First-principles data

Calculations on orthorhombic BaGe [Cmcm] (on the lattice of BaSi) with PBE+D3 yield an electronic density of states near the Fermi level (within about 0.2 eV) of 0.371 states/eV per atom and a mean Fermi velocity ⟨vF⟩ of 3.504 10⁵ m/s.

Calculations on trigonal Hf₂CO [P3̄m1] with PBEsol yield a resistivity ρ at 300 K of 42.8 μΩ·cm.